DFT results

Crystal, Space group, System, Functional, Formation energy [eV atom⁻¹], measured
CuS₈V₄, "F-43m, cubic", -, DFT (r2SCAN), -1.0, -
Ti(TeO3)2, P3, -, r2SCAN+rVV10, -1.8, -
NaSe, "Amm2, orthorhombic", -, DFT (r2SCAN), -1.0, "NaSe (P-62m): formation enthalpy = -194.2 kJ/mol, or -1.006 eV/atom"
HgK₂S₄Sn, "I-42m, tetragonal", -, HSEsol, -0.8, -
Fe₂HgO₆V, "P-1, triclinic", -, r2SCAN+U, -1.7, -
ZrCl2, Pmmn, -, r2SCAN+D4, -1.9, "ZrCl2 (phase not stated): formation enthalpy = -120 kcal/mol (single crystal, 298.15 K)"
Hf₂S₆Ti, "P-31m, trigonal", -, r2SCAN+D4, -1.7, -
In₅IrLa, "P4/mmm, tetragonal", spin polarisation off, DFT (r2SCAN), -0.5, -
Rb2BeP2, Cmc21, -, r2SCAN+rVV10, -0.5, -
CaN₂Ti, "R-3m, rhombohedral", -, DFT-PBE, -1.4, -
F₃FeLi, "Fddd, orthorhombic", -, r2SCAN+U, -2.7, -
PPt₅Yb, "P4/mmm, tetragonal", -, DFT (r2SCAN), -0.8, -
Cl₃Ti, "R-3c, rhombohedral", -, rev-vdW-DF2, -1.7, Cl3Ti (phase not stated): formation enthalpy = -165 kcal/mol (298 K)
Cs2YInH6, Fm-3m, -, DFT (r2SCAN), -0.2, -
F₃LiO₂Tl₂, "P-3m1, trigonal", -, DFT (r2SCAN), -1.5, -
Au₂O₄RhZn, "P2/m, monoclinic", -, DFT (r2SCAN), -0.8, -
PdPtI4, P21, -, HSE06+D3, -0.2, -
AgF₅LuNa, "Pmc2₁, orthorhombic", -, DFT (r2SCAN), -3.2, -
Mn4Ir7Ge6, Im-3m, -, DFT (r2SCAN), -0.4, -
F₄MnSn, "I4₁md, tetragonal", -, PBE+U, -2.7, -
KCuWS4, I-4, -, HSEsol, -0.8, -
As2O5, C2/c, -, DFT (r2SCAN), -1.2, As2O5 (P212121): formation enthalpy = -217.9 kcal/mol (291 K)
La₂Ni₂O₅, "Imm2, orthorhombic", -, r2SCAN+U, -2.5, -
Ir₂S₃Si, "P2₁, monoclinic", -, r2SCAN+rVV10, -0.6, -
BiF₆Lu, "Cmme, orthorhombic", -, DFT (r2SCAN), -3.5, -
B₂C₂Mg, "Pnnm, orthorhombic", -, DFT-PBEsol, -0.1, -
OsO2F, C2/c, -, r2SCAN+rVV10, -1.3, -
AlKTe₂, "Pna2₁, orthorhombic", -, HSEsol, -0.9, -
MgNiSb, "P4/nmm, tetragonal", -, r2SCAN+rVV10, -0.4, -
HgTi, "P4/nmm, tetragonal", -, DFT (r2SCAN), 0.0, -
Mn₃O₁₂Pb₅, "R3, rhombohedral", -, r2SCAN+U, -1.5, -
Sn2Sb2Te5, P3m1, -, rev-vdW-DF2, -0.2, -